| Crystal | Symmetry | Functional | Atomic volume [Å³ per atom] |
|---|---|---|---|
| NaCa2PaSe4 | P2/m, No. 10 | r²SCAN+rVV10 | 25.7 |